DFT results

RPBE run on Zn-decorated Σ9 (221)[1-10] symmetric tilt grain boundary in bcc Mo, 1.12 solute atoms/nm² (remark: the same calculation in r2SCAN missed its lab check) finished: min. E_seg, E(most stable segregation site) − E(most stable site in bulk Mo) = -0.82 eV